First-principles data

formula & symmetry & functional & static relative permittivity \\
\hline
ZnAl2SiP4 & Pc & r²SCAN+rVV10 & 10 \\